amorphous In-Zn-O with In:Zn = 1:5, O atom (bonded to 1 In and 4 Zn; 2.71 Å from the defect) at an O vacancy holding two H (charge 0; as two H on metals; the missing O was bonded to 3 In; nearest metals In at 2.0 Å, In at 2.3 Å, In at 2.8 Å, Zn at 3.5 Å and Zn at 3.6 Å) | HSE06 on r2SCAN geometries (remark: such values missed their lab check; a learned potential made the glass) | quadrupole coupling C_Q of ¹⁷O: 1.67 MHz
amorphous In-Zn-O with In:Zn = 1:3, O atom (bonded to 1 In and 3 Zn; 3.45 Å from the defect) at an O vacancy holding one H (charge -1; as H on metal; the missing O was bonded to 1 In and 3 Zn; nearest metals Zn at 1.5 Å, Zn at 1.7 Å, Zn at 1.8 Å, Zn at 2.6 Å and Zn at 2.9 Å) | DFT (r2SCAN) (remark: such values missed their lab check; a learned potential made the glass; metals trap two of the electrons, and in HSE06 such forms are almost never as stable as charge +1) | quadrupole coupling C_Q of ¹⁷O: -3.54 MHz | field-gradient asymmetry η: 0.32
a-InGaZnO4 (low density, 5.53 g/cc), O atom (bonded to 1 In, 1 Ga and 1 Zn at 1.83 to 2.16 Å), quenched structure 7, no defects | r2SCAN with semicore states (remark: such values missed their lab check; a learned potential made the glass) | quadrupole coupling C_Q of ¹⁷O: 3.99 MHz
amorphous Ga2O3, O atom (bonded to 3 Ga at 1.83 to 2.02 Å), defect-free, quenched sample 1 | LAK on r2SCAN geometries (remark: such values missed their lab check; a learned potential made the glass) | quadrupole coupling C_Q of ¹⁷O: 4.61 MHz
amorphous In-Zn-O with In:Zn = 5:1, O atom (bonded to 3 In and 1 Zn; 3.27 Å from the defect) at an O vacancy holding one H (charge +1; as H on metal; the missing O was bonded to 4 In and 1 Zn; nearest metals Zn at 1.9 Å, In at 2.4 Å, In at 2.6 Å, In at 2.8 Å and In at 2.8 Å) | LAK on r2SCAN geometries (remark: such values missed their lab check; a learned potential made the glass) | quadrupole coupling C_Q of ¹⁷O: -1.55 MHz
In-Ga-Zn oxide (amorphous, 4:1:1 metal atomic ratio), O atom (of a hydroxyl; neighbours In at 2.17 Å (which has 5 O), In at 2.24 Å (6 O), In at 2.33 Å (6 O); H at 0.977 Å; 0.98 Å from the defect) at interstitial H (charge +1; as a hydroxyl; nearest metals In at 2.5 Å, In at 2.6 Å, In at 2.8 Å, Ga at 3.1 Å and In at 3.1 Å) | HSE06 on r2SCAN geometries (remark: such values missed their lab check; a learned potential made the glass) | quadrupole coupling C_Q of ¹⁷O: -5.90 MHz | field-gradient asymmetry η: 0.49
amorphous In-Zn oxide (In:Zn = 1:1), O atom (bonded to 3 In and 2 Zn; to 2 In and 2 Zn without the defect; 3.83 Å from the defect) at an O vacancy (charge +2; the missing O was bonded to 3 In and 1 Zn; nearest metals Zn at 2.1 Å, In at 2.2 Å, In at 2.5 Å, In at 2.7 Å and Zn at 3.4 Å) | DFT (r2SCAN) (remark: such values missed their lab check; a learned potential made the glass) | quadrupole coupling C_Q of ¹⁷O: -2.59 MHz | field-gradient asymmetry η: 0.55
amorphous Ga-Zn-O with Ga:Zn = 5:1, O atom (of a hydroxyl; neighbours Ga at 1.88 Å (which has 4 O), Ga at 1.99 Å (5 O); H at 0.974 Å; 0.97 Å from the defect) at an O vacancy holding two H (charge +2; as one H on metal and a hydroxyl; the missing O was bonded to 3 Ga; nearest metals Ga at 1.8 Å, Ga at 1.9 Å, Ga at 2.2 Å, Ga at 3.4 Å and Ga at 3.7 Å) | DFT (r2SCAN) (remark: such values missed their lab check; a learned potential made the glass) | quadrupole coupling C_Q of ¹⁷O: -6.47 MHz | field-gradient asymmetry η: 0.64
amorphous In-Ga-Zn oxide (In:Ga:Zn = 5:1:6), O atom (bonded to 1 In and 3 Zn; 3.24 Å from the defect) at an O vacancy holding one H (charge +1; as H on metal; the missing O was bonded to 1 In, 1 Ga and 2 Zn; nearest metals Ga at 1.8 Å, Zn at 2.0 Å, In at 2.1 Å, Zn at 2.7 Å and Zn at 3.0 Å) | DFT (r2SCAN) (remark: such values missed their lab check; a learned potential made the glass) | quadrupole coupling C_Q of ¹⁷O: 2.71 MHz | field-gradient asymmetry η: 0.77
In-Ga-Zn oxide (amorphous, 2:1:1 metal atomic ratio), O atom (bonded to 1 In and 2 Zn at 1.92 to 2.05 Å), quenched structure 5, no defects | DFT (r2SCAN) (remark: such values missed their lab check; a learned potential made the glass; the sign means little, as η is near 1) | quadrupole coupling C_Q of ¹⁷O: 4.75 MHz | field-gradient asymmetry η: 0.90
In-Ga-Zn oxide (amorphous, 1:2:1 metal atomic ratio), O atom (bonded to 2 Ga and 1 Zn; 3.01 Å from the defect) at interstitial H (charge -1; as a hydroxyl; nearest metals Ga at 2.5 Å, Ga at 2.6 Å, Ga at 2.6 Å, Ga at 2.6 Å and In at 2.6 Å) | LAK on r2SCAN geometries (remark: such values missed their lab check; a learned potential made the glass; metals trap two of the electrons, and in HSE06 such forms are almost never as stable as charge +1) | quadrupole coupling C_Q of ¹⁷O: 4.37 MHz
amorphous In-Ga-Zn oxide (In:Ga:Zn = 1:1:4), O atom (bonded to 4 Zn at 1.93 to 2.13 Å), defect-free, quenched sample 2 | HSE06 on r2SCAN geometries (remark: such values missed their lab check; a learned potential made the glass) | quadrupole coupling C_Q of ¹⁷O: -2.21 MHz
amorphous In-Ga-Zn oxide (In:Ga:Zn = 2:1:2), O atom (bonded to 1 In and 3 Zn; 3.73 Å from the defect) at interstitial H (charge +1; as a hydroxyl; nearest metals Ga at 2.3 Å, Ga at 2.3 Å, Zn at 2.7 Å, In at 2.8 Å and Zn at 3.0 Å) | LAK on r2SCAN geometries (remark: such values missed their lab check; a learned potential made the glass) | quadrupole coupling C_Q of ¹⁷O: -3.10 MHz
In-Ga-Zn oxide (amorphous, 2:2:1 metal atomic ratio), O atom (of a hydroxyl; neighbours Zn at 1.92 Å (which has 4 O), In at 2.06 Å (5 O); H at 0.991 Å; 0.99 Å from the defect) at interstitial H (charge -1; as a hydroxyl; nearest metals Zn at 2.4 Å, Ga at 2.5 Å, In at 2.5 Å, In at 3.0 Å and Ga at 3.2 Å) | HSE06 on r2SCAN geometries (remark: such values missed their lab check; a learned potential made the glass; it may ionize in a larger cell; metals trap two of the electrons, and in HSE06 such forms are almost never as stable as charge +1) | quadrupole coupling C_Q of ¹⁷O: 4.95 MHz | field-gradient asymmetry η: 0.71
In-Ga-Zn oxide (amorphous, 1:3:6 metal atomic ratio), O atom (bonded to 1 In, 1 Ga and 1 Zn at 1.83 to 2.11 Å), quenched structure 3, no defects | DFT (r2SCAN) (remark: such values missed their lab check; a learned potential made the glass) | quadrupole coupling C_Q of ¹⁷O: 4.97 MHz | field-gradient asymmetry η: 0.83
amorphous In-Zn-O with In:Zn = 2:1, O atom (bonded to 4 In; 1.65 Å from the defect) at an O vacancy (charge +2; the missing O was bonded to 4 In; nearest metals In at 2.0 Å, In at 2.1 Å, In at 2.3 Å, In at 2.6 Å and In at 3.4 Å) | LAK on r2SCAN geometries (remark: such values missed their lab check; a learned potential made the glass) | quadrupole coupling C_Q of ¹⁷O: 2.25 MHz
In-Ga-Zn oxide (amorphous, 2:3:1 metal atomic ratio), O atom (bonded to 3 Ga at 1.86 to 1.89 Å), quenched structure 2, no defects | r2SCAN with semicore states (remark: such values missed their lab check; a learned potential made the glass) | quadrupole coupling C_Q of ¹⁷O: 4.93 MHz
am-In2O3, O atom (bonded to 4 In; 3.25 Å from the defect) at an O vacancy holding two H (charge +2; as one H on metal and a hydroxyl; the missing O was bonded to 4 In; nearest metals In at 2.0 Å, In at 2.1 Å, In at 2.7 Å, In at 2.8 Å and In at 3.8 Å) | DFT (r2SCAN) (remark: such values missed their lab check; a learned potential made the glass) | quadrupole coupling C_Q of ¹⁷O: 2.32 MHz | field-gradient asymmetry η: 0.83
In-Ga-Zn oxide (amorphous, 1:3:2 metal atomic ratio), O atom (bonded to 1 In, 1 Ga and 1 Zn; 3.71 Å from the defect) at interstitial H (charge +1; as a hydroxyl; nearest metals Ga at 2.5 Å, In at 2.6 Å, Zn at 2.7 Å, Ga at 2.9 Å and Ga at 3.3 Å) | LAK on r2SCAN geometries (remark: such values missed their lab check; a learned potential made the glass) | quadrupole coupling C_Q of ¹⁷O: 4.18 MHz
In-Ga-Zn oxide (amorphous, 3:1:2 metal atomic ratio), O atom (bonded to 2 Ga and 1 Zn; 2.89 Å from the defect) at interstitial H (charge +1; as a hydroxyl; nearest metals Zn at 2.2 Å, Ga at 2.5 Å, Ga at 2.8 Å, Zn at 2.8 Å and In at 3.0 Å) | HSE06 on r2SCAN geometries (remark: such values missed their lab check; a learned potential made the glass) | quadrupole coupling C_Q of ¹⁷O: 5.89 MHz
amorphous In-Ga-Zn oxide (In:Ga:Zn = 4:2:3), O atom (bonded to 1 In and 2 Zn; 3.96 Å from the defect) at an O vacancy (charge 0; the missing O was bonded to 1 In, 1 Ga and 1 Zn; nearest metals Ga at 1.6 Å, Zn at 1.7 Å, In at 2.3 Å, In at 3.0 Å and Zn at 3.1 Å) | DFT (r2SCAN) (remark: such values missed their lab check; a learned potential made the glass) | quadrupole coupling C_Q of ¹⁷O: -3.24 MHz | field-gradient asymmetry η: 0.87
amorphous In-Ga oxide (In:Ga = 1:1), O atom (bonded to 3 In and 1 Ga at 1.84 to 2.41 Å), defect-free, quenched sample 4 | HSE06 on r2SCAN geometries (remark: such values missed their lab check; a learned potential made the glass) | quadrupole coupling C_Q of ¹⁷O: -2.32 MHz
In-Ga-Zn oxide (amorphous, 1:4:1 metal atomic ratio), O atom (bonded to 2 Ga and 1 Zn; 3.28 Å from the defect) (the lower in coupling of 2 such) at interstitial H (charge -1; as a hydroxyl; nearest metals Ga at 2.4 Å, Zn at 2.5 Å, Zn at 2.5 Å, Ga at 2.8 Å and In at 3.0 Å) | LAK on r2SCAN geometries (remark: such values missed their lab check; a learned potential made the glass; it may ionize in a larger cell; metals trap two of the electrons, and in HSE06 such forms are almost never as stable as charge +1; the sign means little, as η is near 1) | quadrupole coupling C_Q of ¹⁷O: -4.23 MHz
In-Ga-Zn oxide (amorphous, 1:1:2 metal atomic ratio), O atom (bonded to 1 In, 1 Ga and 1 Zn; 3.19 Å from the defect) at an O vacancy (charge +2; the missing O was bonded to 1 In and 2 Ga; nearest metals In at 2.2 Å, Ga at 3.0 Å, Ga at 3.0 Å, Zn at 3.1 Å and Ga at 3.4 Å) | HSE06 on r2SCAN geometries (remark: such values missed their lab check; a learned potential made the glass) | quadrupole coupling C_Q of ¹⁷O: 6.06 MHz